Relaxed structures from a DFT study of Te on As's site next to a vacancy of In in InGaAs2 (P-4m2)

They can include metastable forms and reference structures, such as a clean host or a free molecule. Learned potentials proposed many of the starting structures, and made any amorphous part.

A periodic cell (As127Ga64In63Te, charge -1, net moment 1 μB), relaxed in r2SCAN:
255
Lattice="-16.6121 0 11.8449 16.6121 0 11.8449 0 16.6121 -11.8449" pbc="T T T"
As 0.003 14.536 -10.247
Ga -2.075 14.539 -8.884
In -4.155 12.465 -5.922
In 0 12.459 -5.921
As 0.003 6.229 -4.324
As -4.154 10.386 -4.323
As 0.001 10.38 -4.325
As 4.156 10.376 -4.327
As -8.307 14.546 -4.325
As -4.158 14.542 -4.325
As -0.003 14.538 -4.325
As 4.156 14.533 -4.327
As 8.306 14.531 -4.327
Ga -2.069 6.23 -2.959
Ga -6.232 10.389 -2.959
Ga -2.075 10.385 -2.961
Ga 2.08 10.373 -2.961
Ga -2.082 14.545 -2.96
Ga 2.074 14.536 -2.964
Ga 6.231 14.528 -2.96
Ga -10.38 14.561 -2.955
Ga -6.234 14.562 -2.954
As -2.073 8.308 -1.597
As 2.087 8.297 -1.601
As 6.231 12.444 -1.601
As -6.232 12.47 -1.602
As -2.078 12.463 -1.6
As 2.077 12.456 -1.602
As 2.071 16.609 -1.596
As 6.23 16.607 -1.598
As 10.382 16.607 -1.598
In -4.143 4.153 -0.002
In 0.03 4.151 -0.006
In -8.306 8.319 0.003
In -4.151 8.307 0.001
In 0.01 8.305 -0.005
In 4.167 8.29 0.005
In 8.306 12.429 0.002
In -12.457 12.464 0
In -8.307 12.498 0
In -4.157 12.464 -0.001
In -0.001 12.459 -0.001
In 4.153 12.456 -0.003
In 8.306 16.603 0.003
As -4.152 2.076 1.598
As 0.004 2.076 1.596
As 4.152 2.112 1.577
As -8.306 6.236 1.599
As -4.155 6.23 1.598
As -0.004 6.228 1.594
As 4.13 6.189 1.57
As 8.306 10.333 1.597
As -12.459 10.385 1.598
As -8.307 10.407 1.596
As -4.155 10.385 1.598
As -0.001 10.381 1.598
As 4.15 10.377 1.594
As 12.462 10.378 1.594
As -12.458 14.544 1.594
As -4.156 14.544 1.594
As -0.004 14.536 1.598
As 4.152 14.533 1.597
As 8.306 14.517 1.596
As 12.46 14.534 1.597
As -8.307 14.602 1.581
Ga 2.09 2.083 2.947
Ga 6.226 2.106 2.936
Ga 2.075 6.223 2.948
Ga -6.229 2.081 2.966
Ga -2.072 2.077 2.958
Ga -10.383 6.226 2.966
Ga -6.23 6.226 2.966
Ga -2.077 6.228 2.958
Ga 6.146 6.223 2.996
Ga -14.534 10.379 2.964
Ga -10.382 10.384 2.964
Ga -6.231 10.384 2.964
Ga -2.079 10.379 2.963
Ga 2.076 10.382 2.962
Ga 6.223 10.378 2.955
Ga 10.389 10.378 2.956
Ga 14.536 10.382 2.962
Ga -14.531 14.537 2.96
Ga -2.083 14.537 2.959
Ga 2.074 14.539 2.961
Ga 6.228 14.537 2.962
Ga 10.383 14.538 2.962
Ga -10.379 14.551 2.952
Ga -6.235 14.552 2.952
As -2.081 0.001 4.324
As 2.078 0.004 4.317
As -6.234 4.154 4.33
As -2.078 4.153 4.319
As 2.072 4.153 4.323
As -10.378 8.306 4.327
As -6.235 8.306 4.327
As -2.085 8.303 4.327
As 2.075 8.301 4.318
As 6.227 8.308 4.328
As 10.384 8.309 4.328
As -14.535 12.458 4.324
As -10.378 12.468 4.319
As -6.236 12.469 4.319
As -2.078 12.459 4.323
As 2.076 12.46 4.323
As 6.232 12.455 4.32
As 10.379 12.456 4.32
As 14.535 12.46 4.324
As 6.207 4.15 4.352
In -8.307 0.029 5.936
In -4.159 0.017 5.931
In 0 0.003 5.918
In 4.154 0.002 5.916
In -8.307 4.146 5.947
In 4.132 4.148 5.941
In 12.478 4.149 5.94
In -12.464 4.151 5.926
In -4.15 4.152 5.927
In -0.004 4.152 5.921
In 8.306 4.157 5.921
In -12.45 8.283 5.935
In -8.307 8.272 5.94
In -4.163 8.283 5.935
In -0.002 8.302 5.919
In 4.145 8.307 5.925
In 8.305 8.3 5.926
In 12.466 8.307 5.925
In -8.307 12.446 5.927
In -12.456 12.454 5.92
In -4.157 12.455 5.919
In -0.001 12.459 5.923
In 4.155 12.464 5.922
In 8.306 12.469 5.926
As -12.448 2.084 7.528
As -8.307 2.079 7.542
As -4.165 2.085 7.529
As -0.003 2.075 7.521
As 4.147 2.068 7.53
As 8.306 2.076 7.519
As 12.464 2.068 7.53
As -12.441 6.214 7.537
As -8.307 6.215 7.545
As -4.172 6.214 7.537
As -0.004 6.229 7.521
As 4.148 6.232 7.529
As 8.306 6.228 7.528
As 12.464 6.232 7.528
As -8.306 10.367 7.523
As -4.156 10.376 7.517
As -0.002 10.38 7.52
As 4.153 10.386 7.522
As 8.306 10.384 7.518
As -4.156 14.534 7.517
As 0.001 14.538 7.519
As 4.157 14.541 7.519
Ga -14.526 2.088 8.875
Ga -2.088 2.089 8.877
Ga 2.068 2.074 8.886
Ga 6.23 2.074 8.884
Ga 10.382 2.074 8.884
Ga -10.383 2.206 8.938
Ga -6.23 2.207 8.939
Ga -10.373 6.076 8.949
Ga -6.24 6.075 8.949
Ga -14.524 6.213 8.877
Ga -2.089 6.214 8.877
Ga 2.068 6.23 8.886
Ga 6.227 6.231 8.888
Ga 10.385 6.231 8.888
Ga -10.383 10.355 8.889
Ga -6.229 10.355 8.889
Ga -2.081 10.374 8.883
Ga 2.075 10.385 8.884
Ga 6.231 10.389 8.886
Ga -6.231 14.529 8.884
Ga -2.075 14.536 8.881
Ga 2.081 14.545 8.884
As -10.388 0.04 10.22
As -6.226 0.04 10.22
As -2.09 0.008 10.246
As 2.061 4.152 10.249
As 6.226 4.152 10.248
As 10.386 4.152 10.248
As 14.55 4.152 10.248
As -10.396 8.257 10.219
As -6.216 8.257 10.219
As -2.087 8.298 10.244
As 2.072 8.308 10.248
As 6.229 8.31 10.248
As 10.383 8.311 10.248
As -6.231 12.445 10.243
As -2.077 12.456 10.242
As 2.077 12.463 10.245
As 6.23 12.47 10.243
As -2.072 16.609 10.249
As -14.501 4.151 10.253
As -2.114 4.152 10.254
As -10.06 4.13 10.424
As -6.555 4.131 10.424
In -12.309 4.143 11.729
In -4.307 4.144 11.729
In -16.599 0.001 11.84
In -12.438 0.019 11.846
In -4.176 0.019 11.846
In -0.014 0.001 11.84
In 4.15 0 11.845
In 12.462 0 11.845
In -8.308 0.099 11.804
In -0.031 4.151 11.838
In 4.142 4.152 11.843
In 8.306 4.154 11.847
In -8.305 8.292 11.783
In -4.168 8.291 11.849
In -0.011 8.305 11.84
In 4.15 8.307 11.846
In -4.154 12.457 11.842
In 0 12.46 11.844
Te -8.308 5.872 13.281
As -4.155 2.112 13.421
As -0.006 2.077 13.44
As 4.151 2.076 13.443
As 8.306 2.073 13.444
As -8.308 2.164 13.433
As -4.132 6.19 13.414
As 0.003 6.229 13.439
As 4.154 6.229 13.443
As 0 10.381 13.443
Ga -6.229 2.106 14.78
Ga -2.092 2.083 14.791
Ga 2.07 2.077 14.802
Ga 6.228 2.08 14.81
Ga -6.149 6.224 14.841
Ga -2.077 6.223 14.792
Ga 2.076 6.229 14.803
As -10.378 0.016 16.158
As -6.236 0.016 16.158
As -2.08 0.005 16.161
As 2.08 0.001 16.169
As 6.233 0 16.168
As 10.378 0 16.169
As -6.209 4.151 16.196
As -2.073 4.153 16.167
As 2.077 4.153 16.163
As 6.233 4.153 16.174
As -2.076 8.301 16.163
As 2.084 8.303 16.172
In -8.307 0 17.761
In -4.155 0.002 17.76
In -0.002 0.003 17.762
In 4.158 0.016 17.775
In 0.002 4.152 17.765
In 0.001 8.302 17.764
As 0.002 2.075 19.365
Ga -2.069 2.074 20.731
As 2.089 0.008 22.09

A periodic cell (As127Ga64In63Te, charge -1, net moment 1 μB), relaxed in HSE06:
255
Lattice="-16.6389 0 11.8529 16.6389 0 11.8529 0 16.6389 -11.8529" pbc="T T T"
As -0.002 14.864 -10.42
Ga -1.945 14.532 -8.956
Ga 1.942 14.532 -8.956
As -2.085 16.608 -7.514
As 2.082 16.607 -7.514
In -0.001 8.318 -5.926
In -4.15 12.481 -5.932
In -0.001 12.469 -5.924
In 4.147 12.481 -5.931
In -4.153 16.631 -5.92
In 4.15 16.631 -5.92
In 8.316 16.636 -5.929
As -0.001 6.235 -4.337
As -4.161 10.399 -4.331
As -0.001 10.393 -4.323
As 4.159 10.398 -4.331
As -8.339 14.562 -4.324
As -4.17 14.554 -4.322
As -0.001 14.56 -4.333
As 4.168 14.554 -4.322
As 8.336 14.562 -4.324
Ga -2.082 10.39 -2.96
Ga 2.079 10.39 -2.96
Ga -6.256 14.558 -2.961
Ga -2.081 14.557 -2.964
Ga 2.078 14.557 -2.964
Ga 6.253 14.558 -2.96
As -2.082 8.306 -1.596
As 2.08 8.306 -1.596
As -6.252 12.476 -1.594
As -2.084 12.474 -1.595
As 2.081 12.474 -1.595
As 6.249 12.475 -1.594
As -10.523 16.636 -1.57
As -6.29 16.637 -1.587
As -2.094 16.637 -1.59
As 2.092 16.637 -1.59
As 6.287 16.637 -1.587
As 10.52 16.636 -1.57
In -4.141 4.146 -0.001
In 4.138 4.146 -0.001
In -0.002 4.198 -0.044
In -8.322 8.32 0.003
In -4.163 8.31 -0.002
In -0.001 8.31 0
In 4.16 8.311 -0.002
In 8.319 8.32 0.003
In -8.337 12.481 -0.003
In -4.168 12.476 -0.005
In -0.001 12.474 -0.003
In 4.165 12.476 -0.004
In 8.335 12.481 -0.003
In -12.713 16.614 -0.031
In -8.4 16.634 -0.007
In -4.19 16.637 -0.006
In 4.188 16.637 -0.006
In 8.397 16.634 -0.007
In 12.71 16.614 -0.03
Te -0.001 1.816 1.434
As -4.154 2.057 1.582
As 4.151 2.057 1.582
As -8.319 6.237 1.597
As -4.162 6.23 1.594
As -0.001 6.231 1.605
As 4.159 6.23 1.594
As 8.317 6.237 1.597
As -12.491 10.414 1.594
As -8.326 10.402 1.597
As -4.167 10.393 1.59
As -0.001 10.393 1.592
As 4.164 10.393 1.59
As 8.323 10.402 1.597
As 12.489 10.414 1.594
As -12.54 14.564 1.605
As -8.344 14.559 1.594
As -4.172 14.557 1.589
As -0.001 14.557 1.589
As 4.17 14.557 1.589
As 8.341 14.559 1.594
As 12.537 14.564 1.605
Ga -10.441 14.565 2.945
Ga 10.438 14.565 2.945
Ga -2.141 2.074 3.029
Ga 2.139 2.073 3.029
Ga -10.402 6.238 2.965
Ga -6.24 6.234 2.968
Ga -2.088 6.237 2.967
Ga 2.085 6.236 2.967
Ga 6.238 6.234 2.968
Ga 10.4 6.238 2.965
Ga -14.575 10.407 2.969
Ga -10.413 10.406 2.96
Ga -6.244 10.401 2.965
Ga -2.087 10.395 2.957
Ga 2.084 10.395 2.957
Ga 6.242 10.401 2.965
Ga 10.41 10.406 2.96
Ga 14.573 10.408 2.969
Ga -6.255 14.559 2.957
Ga -2.087 14.559 2.955
Ga 2.084 14.559 2.955
Ga 6.252 14.56 2.957
As -6.239 4.149 4.331
As 6.236 4.149 4.331
As -10.401 8.322 4.329
As -6.24 8.318 4.333
As -2.081 8.318 4.332
As 2.079 8.318 4.332
As 6.237 8.319 4.333
As 10.399 8.322 4.329
As -14.569 12.483 4.333
As -10.409 12.488 4.328
As -6.239 12.483 4.334
As -2.087 12.474 4.318
As 2.084 12.474 4.318
As 6.236 12.483 4.334
As 10.406 12.488 4.328
As 14.566 12.484 4.333
As -10.408 16.635 4.334
As -6.242 16.637 4.329
As -2.084 16.637 4.321
As 2.081 16.637 4.321
As 6.24 16.637 4.329
As 10.406 16.635 4.334
As -2.081 4.168 4.353
As 2.078 4.167 4.353
In -0.002 0.01 5.924
In -8.324 4.15 5.928
In -4.169 4.16 5.941
In -0.001 4.155 5.949
In 4.166 4.16 5.941
In 8.321 4.15 5.928
In -12.482 8.319 5.924
In -8.323 8.32 5.926
In -4.16 8.328 5.932
In -0.001 8.323 5.931
In 4.157 8.328 5.932
In 8.32 8.32 5.926
In 12.48 8.319 5.924
In -8.324 12.487 5.923
In -4.154 12.491 5.934
In -0.001 12.469 5.905
In 4.151 12.491 5.934
In 8.322 12.487 5.923
In -4.159 16.634 5.926
In -0.001 16.633 5.919
In 4.157 16.634 5.926
In 8.32 16.636 5.924
As -12.508 2.067 7.53
As -8.34 2.071 7.529
As -4.171 2.075 7.531
As -0.001 2.076 7.539
As 4.168 2.075 7.531
As 8.337 2.071 7.529
As 12.505 2.067 7.529
As -12.479 6.236 7.515
As -8.322 6.236 7.519
As -4.163 6.246 7.528
As -0.001 6.245 7.529
As 4.16 6.246 7.528
As 8.319 6.236 7.519
As 12.477 6.236 7.515
As -8.32 10.402 7.518
As -4.154 10.407 7.526
As -0.001 10.403 7.519
As 4.151 10.408 7.526
As 8.317 10.403 7.518
As -0.001 14.539 7.484
As -4.131 14.568 7.534
As 4.129 14.568 7.534
Ga -10.433 2.062 8.895
Ga -6.257 2.076 8.894
Ga -2.088 2.082 8.899
Ga 2.086 2.082 8.899
Ga 6.255 2.076 8.894
Ga 10.43 2.062 8.895
Ga -14.559 6.223 8.885
Ga -10.403 6.23 8.889
Ga -6.245 6.244 8.893
Ga 6.242 6.244 8.893
Ga 10.401 6.23 8.889
Ga 14.556 6.223 8.885
Ga -2.082 6.252 8.898
Ga 2.079 6.252 8.899
Ga -10.399 10.396 8.888
Ga -6.237 10.409 8.889
Ga -2.072 10.43 8.905
Ga 2.07 10.43 8.905
Ga 6.235 10.409 8.889
Ga 10.397 10.397 8.888
Ga -6.21 14.568 8.894
Ga -2.036 14.611 8.916
Ga 2.034 14.612 8.916
Ga 6.207 14.568 8.894
As -14.559 4.134 10.229
As 14.555 4.134 10.229
As -10.414 4.151 10.259
As -6.25 4.161 10.258
As -2.084 4.166 10.262
As 2.082 4.166 10.262
As 6.247 4.161 10.259
As 10.411 4.151 10.258
As -10.398 8.313 10.256
As -6.241 8.326 10.258
As -2.079 8.334 10.259
As 2.077 8.334 10.259
As 6.238 8.326 10.258
As 10.395 8.313 10.256
As -6.223 12.484 10.26
As -2.04 12.503 10.266
As 2.038 12.504 10.265
As 6.22 12.484 10.26
As -1.732 16.631 10.323
As 1.727 16.631 10.324
In -0.001 0.001 11.849
In -4.127 12.5 11.845
In 4.124 12.5 11.845
In -8.333 4.157 11.851
In -4.168 4.165 11.852
In -0.001 4.173 11.855
In 4.165 4.165 11.852
In 8.33 4.157 11.851
In -4.159 8.335 11.855
In 4.156 8.335 11.855
In -0.001 8.358 11.86
In -0.001 12.631 11.95
As -8.329 2.075 13.444
As -4.168 2.079 13.441
As -0.001 2.084 13.441
As 4.165 2.079 13.441
As 8.326 2.075 13.444
As -4.165 6.247 13.443
As 4.162 6.247 13.443
As -0.001 6.259 13.442
As -0.001 10.444 13.44
Ga -10.408 2.067 14.808
Ga -6.246 2.075 14.812
Ga -2.084 2.076 14.808
Ga 2.082 2.076 14.808
Ga 6.243 2.075 14.812
Ga 10.406 2.067 14.808
Ga -2.083 6.245 14.81
Ga 2.08 6.245 14.81
As -6.237 4.154 16.186
As -2.086 4.162 16.168
As 2.083 4.162 16.168
As 6.234 4.154 16.186
As -2.08 8.319 16.182
As 2.078 8.319 16.182
In -4.151 4.146 17.784
In 4.148 4.146 17.784
In -0.002 4.168 17.754
As -0.001 2.095 19.332
Ga -2.037 1.996 20.756
Ga 2.034 1.996 20.756

A periodic cell (As127Ga64In63Te, charge -2), relaxed in HSE06:
255
Lattice="-16.6389 0 11.8529 16.6389 0 11.8529 0 16.6389 -11.8529" pbc="T T T"
As -0.001 14.561 -10.259
In -4.161 12.476 -5.925
In 0.004 12.481 -5.926
In 4.179 12.501 -5.929
As 8.325 14.894 -4.506
As -0.006 6.237 -4.332
As -4.159 10.394 -4.333
As 0.003 10.399 -4.33
As 4.17 10.411 -4.331
As 4.2 14.549 -4.299
As -8.319 14.556 -4.332
As -4.158 14.559 -4.331
As 0.012 14.559 -4.33
Ga 2.075 6.241 -2.966
Ga -6.239 10.398 -2.96
Ga -2.079 10.401 -2.961
Ga 2.09 10.403 -2.965
Ga 6.259 10.412 -2.958
Ga -6.239 14.564 -2.956
Ga -2.072 14.561 -2.964
Ga 2.106 14.557 -2.967
Ga 6.393 14.564 -3.024
Ga 10.275 14.567 -3.039
As -2.084 8.319 -1.594
As 2.081 8.32 -1.594
As -6.235 12.479 -1.597
As -2.082 12.481 -1.593
As 2.083 12.479 -1.591
As 6.249 12.493 -1.606
In -0.012 4.158 -0.006
In 4.158 4.164 -0.005
In -8.318 8.326 0.006
In -4.165 8.327 0.007
In -0.002 8.322 -0.001
In 4.165 8.319 0.002
In 8.321 8.313 0.006
In -8.313 12.488 0.004
In -4.161 12.493 0.013
In 0.002 12.483 0.001
In 4.178 12.485 -0.01
In 8.323 12.474 -0.009
In 12.459 12.483 -0.013
As -4.162 2.078 1.591
As -0.001 2.078 1.594
As 4.156 2.082 1.589
As -8.319 6.241 1.598
As -4.163 6.237 1.593
As -0.002 6.238 1.593
As 4.166 6.239 1.599
As 8.322 6.234 1.599
As -12.473 10.401 1.599
As -8.317 10.405 1.599
As -4.166 10.407 1.602
As -0.002 10.401 1.597
As 4.162 10.404 1.594
As 8.32 10.398 1.598
As 12.476 10.402 1.593
As -12.483 14.557 1.589
As -8.29 14.554 1.6
As -4.17 14.565 1.607
As 0 14.562 1.596
As 4.163 14.563 1.593
As 8.321 14.562 1.587
As 12.477 14.562 1.591
Ga 6.251 2.148 2.925
Ga -10.388 14.491 2.926
Ga -2.086 2.082 2.959
Ga 2.08 2.085 2.964
Ga -10.397 6.243 2.967
Ga -2.085 6.244 2.963
Ga 2.081 6.238 2.961
Ga 6.248 6.231 2.979
Ga 10.394 6.198 2.989
Ga -6.241 6.253 2.968
Ga -14.558 10.402 2.961
Ga -10.391 10.409 2.979
Ga -6.245 10.441 2.989
Ga -2.085 10.413 2.968
Ga 2.082 10.4 2.962
Ga 6.242 10.396 2.967
Ga 10.398 10.387 2.968
Ga 14.554 10.396 2.963
Ga -14.558 14.554 2.964
Ga -2.088 14.576 2.962
Ga 2.083 14.561 2.958
Ga 6.246 14.558 2.957
Ga 10.395 14.556 2.957
Ga 14.553 14.558 2.959
Ga -6.221 14.685 3.055
As -2.076 0 4.331
As 2.094 0 4.33
As -6.24 4.165 4.332
As -2.079 4.161 4.332
As 2.087 4.162 4.335
As -10.397 8.32 4.336
As -6.241 8.336 4.333
As -2.084 8.324 4.332
As 2.081 8.318 4.332
As 6.242 8.319 4.336
As 10.398 8.304 4.333
As -14.552 12.478 4.335
As -6.267 12.519 4.338
As -2.094 12.489 4.335
As 2.075 12.48 4.332
As 6.24 12.479 4.333
As 10.399 12.475 4.332
As 14.56 12.478 4.332
As 6.28 4.172 4.36
As -10.359 12.468 4.36
In -4.159 0 5.925
In 0.008 0 5.925
In 4.179 4.139 5.924
In 12.45 4.125 5.929
In -12.482 4.163 5.924
In -8.319 4.171 5.93
In -4.16 4.163 5.928
In 0.004 4.159 5.927
In -12.477 8.331 5.931
In -4.164 8.335 5.932
In -0.002 8.321 5.926
In 4.162 8.309 5.931
In 8.323 8.282 5.935
In 12.475 8.304 5.932
In 16.637 8.318 5.926
In -8.316 8.357 5.935
In -4.189 12.514 5.929
In -0.013 12.485 5.923
In 4.156 12.477 5.924
In 8.32 12.469 5.93
In 4.13 0 5.985
In 8.344 3.99 6.032
In -8.295 12.649 6.032
As 8.325 1.746 7.348
As 12.438 2.049 7.518
As -12.485 2.08 7.519
As -8.319 2.083 7.521
As -4.158 2.08 7.522
As 0.012 2.08 7.523
As -12.481 6.243 7.521
As -4.159 6.245 7.52
As 0.003 6.24 7.523
As 4.17 6.228 7.522
As 8.322 6.192 7.509
As 12.47 6.224 7.521
As -8.318 6.257 7.519
As -8.317 10.447 7.509
As -4.169 10.416 7.521
As -0.006 10.402 7.521
As 4.158 10.396 7.521
As 8.32 10.383 7.519
As -4.201 14.59 7.518
As -0.016 14.563 7.522
As 4.153 14.559 7.519
As 4.2 2.09 7.554
Ga 6.393 2.075 8.829
Ga 10.275 2.073 8.814
Ga -10.403 2.082 8.887
Ga -6.239 2.075 8.897
Ga -2.072 2.078 8.888
Ga 2.107 2.083 8.886
Ga 14.515 2.072 8.866
Ga -10.398 6.243 8.891
Ga -6.239 6.242 8.892
Ga -2.079 6.239 8.892
Ga 2.09 6.236 8.888
Ga 6.259 6.227 8.895
Ga 10.386 6.228 8.896
Ga 14.546 6.235 8.888
Ga -6.253 10.411 8.896
Ga -2.093 10.404 8.888
Ga 2.075 10.398 8.887
Ga 6.241 10.396 8.891
Ga -2.124 14.567 8.866
Ga 2.067 14.561 8.883
Ga 6.236 14.557 8.887
As 6.246 0 10.238
As 10.395 0 10.233
As 6.249 4.146 10.247
As 10.391 4.143 10.242
As -6.249 12.497 10.242
As -10.396 0 10.252
As -6.242 0 10.271
As -2.078 0 10.257
As 2.09 0 10.257
As -14.565 4.16 10.255
As -10.396 4.161 10.256
As -6.235 4.161 10.256
As -2.082 4.159 10.26
As 2.083 4.161 10.262
As 14.549 4.152 10.252
As -10.396 8.322 10.258
As -6.24 8.321 10.258
As -2.084 8.321 10.259
As 2.081 8.319 10.259
As 6.243 8.318 10.258
As 10.399 8.319 10.258
As -2.09 12.487 10.252
As 2.074 12.48 10.255
As 6.243 12.478 10.257
In -12.475 0 11.847
In 0.01 0 11.847
In 4.19 0 11.836
In 8.324 0 11.824
In 12.449 0 11.833
In 16.624 0 11.844
In 4.178 4.154 11.843
In 8.323 4.166 11.844
In 12.459 4.156 11.84
In -0.012 12.481 11.847
In 4.158 12.475 11.848
In -8.331 0 11.872
In -4.152 0 11.867
In -4.161 4.146 11.866
In -8.313 4.151 11.857
In 0.002 4.157 11.854
In -4.165 8.312 11.86
In -0.002 8.318 11.852
In 4.165 8.32 11.855
As 0 2.077 13.449
As 4.163 2.077 13.446
As 8.321 2.078 13.44
As 4.162 6.235 13.447
As -0.002 10.401 13.446
As -8.29 2.086 13.453
As -4.17 2.075 13.46
As -4.166 6.233 13.455
As -0.002 6.239 13.45
Ga -2.088 2.064 14.815
Ga 2.083 2.078 14.811
Ga 6.246 2.081 14.81
Ga 10.395 2.084 14.81
Ga -2.085 6.227 14.821
Ga 2.082 6.239 14.815
Ga -6.22 1.955 14.908
As -2.131 0 16.2
As 2.062 0 16.187
As 6.236 0 16.183
As 10.399 0 16.183
As -6.267 4.12 16.191
As -2.094 4.15 16.187
As 2.075 4.159 16.185
As 6.24 4.16 16.186
As -2.084 8.315 16.185
As 2.081 8.321 16.185
Te -10.125 0 16.36
As -6.551 0 16.358
In -4.321 0 17.7
In -0.039 0 17.77
In 4.149 0 17.773
In 8.317 0 17.778
In -0.013 4.154 17.776
As -0.016 2.077 19.375
Ga 2.067 2.078 20.736
As -2.092 0 22.107
As 2.076 0 22.111
